Within r2SCAN-L, a (0001)-oriented film of Co2Si3 (around 9 angstroms thick, outermost silicon swapped out for germanium) is found to have a work function of 4.76 eV. Within HSE06, neutral interstitial H (H_i) in CaZrN2 [R-3m] (28-atom cell, chemical potentials of the pure elements) (remark: doubtful: it includes the strain energy of another functional's geometry) is found to have a formation energy of 0.99 eV. Within PBEsol, Co substituting for Ta (site 2 of 2) in 6R-TaSe2 [R3m] (1 in 8) (remark: doubtful: it includes the strain energy of another functional's geometry) is found to have a ΔE_sub of 2.00 eV. Within r2SCAN+SOC, the neutral Cu vacancy (V_Cu) (next to 2 Cu, 3 In and 4 Sn) in Cu4In3Sn [Pmm2] (32-atom cell, chemical potentials of the pure elements) (remark: doubtful: it includes the strain energy of another functional's geometry) is found to have a formation energy of 0.35 eV. A two-dimensional structure of Nb4GeSe8 [C2/m] (1 ML) was studied in rVV10, where its energy of cleavage equals 0.53 J m-2. Neutral antisite Zr on the Co sublattice (Zr_Co) (site 1 of 5) in ZrCo3Si2 [C2/m] (36-atom cell, chemical potentials of the pure elements) was studied in r2SCAN+rVV10 (remark: doubtful: it includes the strain energy of another functional's geometry), where its formation energy equals 1.95 eV. Neutral interstitial O (O_i) in TiTa5C3 [R3] (36-atom cell, chemical potentials of the pure elements) was studied in PBEsol, where its formation energy equals -3.37 eV. Within PBEsol, Cs2PtF4Cl2 [I4/mmm] is found to have an orientationally averaged effective hole mass (harmonic average) of 2.362 mₑ, a polycrystalline shear modulus in the Voigt-Reuss-Hill approximation of 7.05 GPa, a Young's modulus E in the Hill approximation of 18.03 GPa, a C11 of 37.96 GPa and a C12 of 9.56 GPa. Within vdW-DF3-opt1, the (100) surface plane of beta-TiCu4 (film 8.9 angstroms in thickness) is found to have a work function of 4.52 eV. Y2Mn2ReNiSi4 [I-4] was studied in SevenNet-l3i5 (machine-learned potential), where its transverse acoustic velocity v_T in polycrystalline form equals 2.805 km s⁻¹ and its Debye temperature Θ_D from the average sound velocity equals 370.9 K. Within PET-OMat-S (machine-learned potential), Ni2BiSbP2 [P21] is found to have a Debye temperature Θ_D from the average sound velocity of 292.8 K. Within TM, a neutral Mg interstitial (Mg_i) in Mg2Zr4CN [P-3m1] (supercell of 32 atoms) is found to have an electronic density of states near the Fermi level (within about 0.4 eV) of 0.618 states/eV per atom. The (10-11) surface plane of Y4Ir2Pd [R-3m] (film 12.3 angstroms in thickness) was studied in r2SCAN, where its specific surface energy equals 1.41 J m-2. Within LDA, neutral interstitial H (H_i) in zinc telluride (ZnTe) [P-3m1] (supercell of 36 atoms) is found to have a calculated widest band gap in the vicinity of the Fermi level of 0.811 eV and a calculated HOMO-LUMO gap of 0.000 eV. Experiment gives undoped ZnTe (zinc blende, F-43m) a band gap of 2.25 eV. Within PBEsol, Sn substituting for In (site 3 of 4) in In4AlP4As [Imm2] (1 in 12) is found to have a ΔE_sub of 1.12 eV. Within r2SCAN, the (100) surface of Rh2Ge [Pnma] (8.1 Å film) is found to have an average distance from each atom to its closest neighbor of 2.476 Å, a z_max − z_min of the slab's atomic positions of 7.386 Å and a minimum interatomic distance of 2.454 Å.